{"compound": "ordered Sr0.5Ca0.5Te2", "space_group": "P4/nbm, no. 125", "system": "at 300 K", "method": "r2SCAN+rVV10", "median free path (heat carriers) [nm]": 20, "median speed (heat carriers) [km/s]": 2.0, "median lifetime (heat carriers) [ps]": 9.6}